{"formula": "Pt2CdCu intermetallic", "sg": "P4mm", "xc": "r²SCAN+rVV10", "formation enthalpy [eV atom⁻¹]": -0.12}
{"formula": "Co2RuSn intermetallic", "sg": "Fm-3m", "xc": "HSE06 hybrid DFT", "formation enthalpy [eV atom⁻¹]": -0.10}
{"formula": "zirconium tin sulfide (ZrSn2S6)", "sg": "R-3", "xc": "r²SCAN+D3(BJ)", "formation enthalpy [eV atom⁻¹]": -0.95}
{"formula": "In2GaNAs2", "sg": "Imm2", "xc": "DFT (PBEsol)", "formation enthalpy [eV atom⁻¹]": -0.04}
{"formula": "AlTaO4", "sg": "C2/m", "xc": "BEEF-vdW", "formation enthalpy [eV atom⁻¹]": -2.99}
{"formula": "TaCuNi intermetallic", "sg": "P63/mmc", "xc": "LAK", "formation enthalpy [eV atom⁻¹]": 0.01}
{"formula": "In6Te3Se2S", "sg": "P1", "xc": "HSE06+D3(BJ)", "remark": "doubtful: it relaxed to a cell whose proportions differ from the given one's by over 8%", "formation enthalpy [eV atom⁻¹]": -0.49}
{"formula": "barium metatitanate", "sg": "P21/m", "xc": "DFT (PBEsol)", "formation enthalpy [eV atom⁻¹]": -3.18, "lab value": "BaTiO3 (α): formation enthalpy -1651.8 kJ/mol (298 K)"}
{"formula": "TiNbRu4Al2", "sg": "Pmm2", "xc": "LAK", "remark": "doubtful: it includes the strain energy of another functional's geometry", "formation enthalpy [eV atom⁻¹]": -0.45}
{"formula": "Zn6SSeTe4", "sg": "P3m1", "xc": "DFT-LDA", "remark": "doubtful: it includes the strain energy of another functional's geometry", "formation enthalpy [eV atom⁻¹]": -0.49}
{"formula": "K3TaS4", "sg": "I-43m", "xc": "r2SCAN meta-GGA", "formation enthalpy [eV atom⁻¹]": -1.48}
{"formula": "Ca3SbIBr2", "sg": "P4/mmm", "xc": "r²SCAN+D3(BJ)+SOC", "formation enthalpy [eV atom⁻¹]": -1.98}
{"formula": "BaCaGe4O10", "sg": "P1", "xc": "SevenNet-l3i5 (machine-learned potential)", "formation enthalpy [eV atom⁻¹]": -2.01}
{"formula": "Ta4Nb3 intermetallic", "sg": "R-3m", "xc": "DFT (PBEsol)", "formation enthalpy [eV atom⁻¹]": 0.00}
{"formula": "Cu2Sn3 intermetallic", "sg": "P-3m1", "xc": "rSCAN", "formation enthalpy [eV atom⁻¹]": 0.17}
{"formula": "Ba2MgCdAu4Zn4", "sg": "C2/m", "xc": "PET-OMat-S (machine-learned potential)", "formation enthalpy [eV atom⁻¹]": -0.48}